Simulation summary

According to LDA, GaBiSe2 (space group R-3m, rhombohedral) has a formation energy of -0.36 eV/atom.
At the MACE-MPA-0 (machine-learned potential) level, Ti3SnN (space group Cmcm, orthorhombic) shows a formation energy of -1.01 eV/atom.
According to BEEF-vdW, V5Co6Si (space group Cmmm, orthorhombic) (remark: doubtful: it includes the strain energy of another functional's geometry) has a formation energy of -0.19 eV/atom.
At the r2SCAN+SOC level, BaZn2Si (space group Cmcm, orthorhombic) shows a formation energy of -0.25 eV/atom.
According to r²SCAN, K3MoTe4 (space group I-43m, cubic) has a formation energy of -0.76 eV/atom.
According to r2SCAN+rVV10, Mn4AgC2As (space group P-6m2, hexagonal) has a formation energy of -0.08 eV/atom.
According to GGA-PBEsol, MnNbZn6 (space group P4/mmm, tetragonal) has a formation energy of -0.09 eV/atom.
According to LAK, Cu2InSn (space group Cmmm) (remark: doubtful: it includes the strain energy of another functional's geometry) has a formation energy of 0.27 eV/atom.
At the WC level, HgMg5Se4Te2 (space group P3m1, trigonal) shows a formation energy of -0.95 eV/atom.
According to r2SCAN+SOC, PbHgS2 (space group P4/mmm) has a formation energy of -0.29 eV/atom.
According to GGA-PBEsol, Zr3SiO (space group Cmcm, orthorhombic) has a formation energy of -1.63 eV/atom.
According to GAM, NiZrO3 (space group R-3) (remark: doubtful: it includes the strain energy of another functional's geometry) has a formation energy of -1.82 eV/atom.
At the GGA-PBEsol level, InYAl (space group P-62m, hexagonal) shows a formation energy of -0.43 eV/atom.
According to WC, LiBiO2 (space group P2_1/m, monoclinic) (remark: doubtful: it includes the strain energy of another functional's geometry) has a formation energy of -1.50 eV/atom.
According to SCAN, SrGeBr6 (space group R-3m) (remark: doubtful: it includes the strain energy of another functional's geometry) has a formation energy of -1.28 eV/atom.
At the LDA level, Ti6NiBi2 (space group P-62m, hexagonal) shows a formation energy of -0.26 eV/atom.